Simulation summary

| Compound | Space group | Case | Theory | Remark | Result |
|---|---|---|---|---|---|
| interstitial Ni in PSG, P/Si = 0.125 | - | q = -1, ensemble mean over amorphous models, lowest-energy site in each | r²SCAN | this method missed its lab check; the glass is a bond-switching model | shortest interatomic distance from Ni 1.89 angstrom |
| Ta | Im-3m | Ni on Ta's site at the 1/2⟨111⟩ screw dislocation, Burgers vector 1/2⟨111⟩, line along ⟨111⟩, one defect per 8.5 Å of line | PBEsol | - | dNN(Ni) in the bulk 2.79 angstrom; Löwdin charge of Ni in the bulk 0.50 e |
| nickel interstitial in amorphous ZrO2 | - | q = 0, ensemble mean over amorphous models, lowest-energy site in each | r²SCAN | this method missed its lab check; a learned potential made the glass | shortest interatomic distance from Ni 1.85 angstrom |
| GaN (gallium nitride) | P6_3mc, No. 186 | nickel interstitial at an a-type edge dislocation threading along [0001], Burgers vector 1/3⟨11-20⟩, line along [0001], glide plane (1-100), core structure: 8 ring, one defect per 10.4 Å of line | r²SCAN | an electronic state is unsure | shortest interatomic distance to Ni at the core in charge state +1 1.94 angstrom; Löwdin Q(Ni), core site, charge state +1 0.90 e; local magnetic moment of Ni at the dislocation core, charge state +1 (Hirshfeld partitioning) 0.87 Bohr magnetons; lowest-energy site to core center distance (q = +1) 1.5 angstrom; excess Voronoi volume of its most stable site in the clean dislocation core, for charge state +1 11.1 % |